| Compound | Space group | System | Theory | Length of the defect's C-O bond [angstrom] | net μ_spin [Bohr magnetons] |
|---|---|---|---|---|---|
| polar orthorhombic HfO2 | Pca2_1 | complex formed by C incorporated on the O sublattice and Y incorporated on the Hf sublattice (C_O–Y_Hf), q = 0, 4-coordinate O site, point group C1 | DFT (r2SCAN) | 1.463 | 1 |